DFT results

La2GaAl3 (Fmmm) | r2SCAN | B$_{0}$: 66 GPa
tetragonal HfRh$_{5}$P (P4/mmm) | r2SCAN | electric field gradient (EFG) V$_{zz}$ at hafnium nuclei: -6.90 ×10²¹ V/m² | quadrupole asymmetry parameter for hafnium: 0.00 | magnitude of C$_{Q}$(Hf): 562 MHz | Hf NQR frequency ν$_{NQR}$ (highest line): 121 MHz | electric field gradient (EFG) V$_{zz}$ at phosphorus nuclei: 1.91 ×10²¹ V/m² | quadrupole asymmetry parameter for phosphorus: 0.00
monoclinic ordered Cs$_{0.5}$Li$_{0.5}$ZnCl$_{3}$ (C2/c) | r²SCAN+rVV10 | d$_{NN}$(Zn–Cl): 2.21 angstrom | d$_{NN}$(Li–Cl): 2.27 angstrom | d$_{NN}$(Cs–Cl): 3.50 angstrom
rhombohedral barium tetrafluoroborate (R$\bar{3}$m) | r2SCAN | number of 5p electrons per barium atom in filled states: 6.0 | centre of gravity of the occupied Ba 5p states with respect to the top of the valence band: -8.47 eV | number of 2p electrons per boron atom in filled states: 0.8 | centre of gravity of the occupied B 2p states with respect to the top of the valence band: -4.14 eV | number of 2p electrons per fluorine atom in filled states: 5.6 | centre of gravity of the occupied F 2p states with respect to the top of the valence band: -1.92 eV